When the elementary step MoO<sub>2</sub>I<sub>2</sub>* → MoO<sub>2</sub>I* + I* on Si-terminated MoSi<sub>2</sub>(10-11) (hexagonal phase) is calculated with harmonic transition-state theory on r²SCAN+rVV10//rev-vdW-DF2 (remark: the same calculation in rev-vdW-DF2 missed its lab check on barriers; the surface itself rearranges; it probably has a faster way to split), the 300 °C reverse rate constant per site at unit coverages, log10(k/s⁻¹) is 6.9. We ran harmonic transition-state theory on r²SCAN+rVV10//rev-vdW-DF2 on the decomposition of surface-bound RuO<sub>2</sub> to surface-bound RuO and O on Ru(0001) with 3.9 coadsorbed C atoms per nm² (slab area 1.02 × 10⁻¹⁴ cm² per cell) (remark: the same calculation in rev-vdW-DF2 missed its lab check on clean surfaces' barriers; the layer rearranges into a higher form than its reference, and a lower one may exist; the search may have missed a lower arrangement of the layer) and found that its 300 °C reverse rate constant per site at unit coverages, log10(k/s⁻¹) is 9.1.